perovskite SrTiO3 with 3 Ca for Sr in 8 formula units, one quasi-random cell, stress-free, space group Pm, pseudocubic axes a ≤ b ≤ c; DFT-LDA (remark: the same calculation in r2SCAN+rVV10 missed its lab check; the perovskite cell's tilts and polarity may come from its cation order; the cell is polar, so this may be a frozen ferroelectric's response; omits the quantum motion that keeps real SrTiO3 non-polar); soft TO mode frequency for E ∥ a: 83 cm⁻¹; soft-mode frequency ωs in the b direction: 110 cm⁻¹; frequency of the soft mode polarized along c: 88 cm⁻¹; a-axis soft-mode contribution normalized to the a-axis ionic dielectric constant: 0.67; fraction of the b-axis ionic permittivity due to the soft mode: 0.13; proportion of the ionic dielectric response along c arising from the soft phonon: 0.13
perovskite-type SrTiO3/SrSnO3 superlattice with (111) interfaces, alternating slabs of 1 and 1 cation planes, no applied stress, P21/c, pseudocubic basis (a ≤ b ≤ c); r2SCAN+rVV10 (remark: this method missed its lab check; omits the quantum motion that keeps real SrTiO3 non-polar); soft TO mode frequency for E ∥ a: 150 cm⁻¹; soft-mode frequency ωs in the b direction: 142 cm⁻¹; frequency of the soft mode polarized along c: 142 cm⁻¹; a-axis soft-mode contribution normalized to the a-axis ionic dielectric constant: 0.26; fraction of the b-axis ionic permittivity due to the soft mode: 0.19; proportion of the ionic dielectric response along c arising from the soft phonon: 0.19
perovskite cell of 8 BaTiO3 units with 7 of its titanium atoms replaced by zirconium, single SQS, zero stress, space group P1, pseudocubic axes with a ≤ b ≤ c; DFT (PBEsol) (remark: the same calculation in r2SCAN+rVV10 missed its lab check; functionals disagree on whether it's polar; the cell is polar, so this may be a frozen ferroelectric's response); soft TO mode frequency for E ∥ a: 62 cm⁻¹; soft-mode frequency ωs in the b direction: 62 cm⁻¹; frequency of the soft mode polarized along c: 62 cm⁻¹; a-axis soft-mode contribution normalized to the a-axis ionic dielectric constant: 0.63; fraction of the b-axis ionic permittivity due to the soft mode: 0.14; proportion of the ionic dielectric response along c arising from the soft phonon: 0.19
perovskite SrTiO3 with 1 La for Sr and 1 Al for Ti in 4 formula units, lowest arrangement found, (001) film clamped to the lattice of SrMoO3, space group P1, pseudocubic axes a ≤ b; r2SCAN+rVV10 (remark: this method missed its lab check; for one orientation of the dopants; the cell is polar, so this may be a frozen ferroelectric's response; r2SCAN+rVV10 missed a lab check of how strain shifts anatase's soft mode; omits the quantum motion that keeps real SrTiO3 non-polar); soft TO mode frequency for E ∥ a: 41 cm⁻¹; soft-mode frequency ωs in the b direction: 85 cm⁻¹; frequency of the soft mode polarized along c: 137 cm⁻¹; a-axis soft-mode contribution normalized to the a-axis ionic dielectric constant: 0.25; fraction of the b-axis ionic permittivity due to the soft mode: 0.20; proportion of the ionic dielectric response along c arising from the soft phonon: 0.19
a (111) superlattice of perovskite SrTiO3 and SrHfO3, 3 and 1 cation planes in turn, stress-free, space group P-1, pseudocubic axes a ≤ b ≤ c; DFT-LDA (remark: the same calculation in r2SCAN+rVV10 missed its lab check; omits the quantum motion that keeps real SrTiO3 non-polar); soft TO mode frequency for E ∥ a: 116 cm⁻¹; soft-mode frequency ωs in the b direction: 76 cm⁻¹; frequency of the soft mode polarized along c: 94 cm⁻¹; a-axis soft-mode contribution normalized to the a-axis ionic dielectric constant: 0.61; fraction of the b-axis ionic permittivity due to the soft mode: 0.13; proportion of the ionic dielectric response along c arising from the soft phonon: 0.17
perovskite-structured BaZrO3, epitaxial (110) film, 0% in-plane biaxial strain, C2/m symmetry, axes apc ≤ bpc; DFT-LDA (remark: the same calculation in r2SCAN+rVV10 missed its lab check; its symmetry isn't settled; r2SCAN+rVV10 missed a lab check of how strain shifts anatase's soft mode); soft TO mode frequency for E ∥ a: 111 cm⁻¹; soft-mode frequency ωs in the b direction: 123 cm⁻¹; frequency of the soft mode polarized along c: 109 cm⁻¹; a-axis soft-mode contribution normalized to the a-axis ionic dielectric constant: 0.56; fraction of the b-axis ionic permittivity due to the soft mode: 0.46; proportion of the ionic dielectric response along c arising from the soft phonon: 0.58
rutile TiO2 with 1 Al for Ti and 1 Ta for Ti in 8 formula units, lowest arrangement found, (110) film at 0% biaxial strain, space group Cm, the ideal rutile cell's axes a ≤ b; DFT (PBEsol) (remark: the same calculation in r2SCAN+rVV10 missed its lab check; for one orientation of the dopants; the cell is polar, so this may be a frozen ferroelectric's response; r2SCAN+rVV10 missed a lab check of how strain shifts anatase's soft mode; undoped rutile TiO2 comes out much too soft); soft TO mode frequency for E ∥ a: 80 cm⁻¹; soft-mode frequency ωs in the b direction: 80 cm⁻¹; frequency of the soft mode polarized along c: 111 cm⁻¹; a-axis soft-mode contribution normalized to the a-axis ionic dielectric constant: 0.13; fraction of the b-axis ionic permittivity due to the soft mode: 0.13; proportion of the ionic dielectric response along c arising from the soft phonon: 0.17
rutile TiO2 with 1 La for Ti and 1 interstitial H in 16 formula units, lowest arrangement found, stress-free, space group P1, the ideal rutile cell's axes a ≤ b; DFT-LDA (remark: the same calculation in r2SCAN+rVV10 missed its lab check; the rutile cell is partly reconstructed; the rutile cell can't hold a distortion that may lower it; the cell is polar, so this may be a frozen ferroelectric's response; undoped rutile TiO2 comes out much too soft); soft TO mode frequency for E ∥ a: 120 cm⁻¹; soft-mode frequency ωs in the b direction: 52 cm⁻¹; frequency of the soft mode polarized along c: 84 cm⁻¹; a-axis soft-mode contribution normalized to the a-axis ionic dielectric constant: 0.15; fraction of the b-axis ionic permittivity due to the soft mode: 0.21; proportion of the ionic dielectric response along c arising from the soft phonon: 0.19